Simulation summary

formula	symmetry	method	remark	formation energy [eV/atom]
Te2MoO9	No. 65	PBE+rVV10L	doubtful: it includes the strain energy of another functional's geometry	-1.2
CaSi6	No. 63	PBE+D3	-	-0.1
ordered Zr0.5Ti0.5Ge	No. 31	vdW-DF-C09	-	-0.8
NiCoSi	No. 38	r2SCAN	doubtful: it includes the strain energy of another functional's geometry	-0.3
In4C2Ge	R3m	rev-vdW-DF2	-	0.8
Co3Li2Na4O6	No. 15	PBE+U	-	-1.5
GaB5N3P3	P3m1	rev-vdW-DF2	-	-0.3
tritin tetranitride	No. 159	r2SCAN	doubtful: it includes the strain energy of another functional's geometry	0.2